Calculated properties

HSE06 gives monoclinic Na₂LiPaS₄ (space group #10) a calculated band gap of 2.8 eV.

r²SCAN+U+rVV10 predicts that CoOCl2 (space group Immm) has a site moments (Co) of 2.29 μB, a site moments (O) of 0.56 μB and a site moments (Cl) of 0.21 μB.

r2SCAN gives fcc ScH₃ an absorption of a small sphere in water (400 to 700 nm) of 20 μm²/μm³ and an absorption of a small sphere in water (700 to 1350 nm) of 6.4 μm²/μm³.

r²SCAN+U+rVV10 predicts that triclinic C₁₄H₂₆CoO₂₀S₂ (space group #2) has an effective density of valence states at 300 K of 3.4e+20 per cm³, a distance to the next valence band of its spin of 0.03 eV and a distance to the valence top of the other spin of 0.00 eV.